| compound | space group | system | theory | single-atom (Einstein) wavenumber (stiffest axis, with all other atoms held) [cm-1] |
|---|---|---|---|---|
| wurtzite AlN | P63mc | Hf on Al's site next to O on N's site, charge -1, Cs symmetry, atom: the defect's O, with 3 Al and 1 Hf as neighbours | PBEsol at r2SCAN's lattice | 683 |